Simulation summary

formula & space group & case & functional & result \\
\hline
Y3CuPbS7 & P63 & - & hybrid DFT (HSE06) & lowest optical phonon at the zone centre (negative if imaginary) 43.40 cm⁻¹ \\
InGaSb$_{2}$ & Pmc2$_{1}$, orthorhombic & - & DFT (PBEsol) & bulk modulus 46 GPa \\
Ta$_{3}$Ru & Pm$\bar{3}$n, cubic & - & DFT (PBEsol) & volume 16.6 Å³/atom \\
Li$_{2}$GaAlSe$_{2}$S$_{2}$ & C2, monoclinic & fixed Li$_{2}$InAlSe$_{2}$S$_{2}$ cell & r2SCAN0 & calculated band gap 3.90 eV \\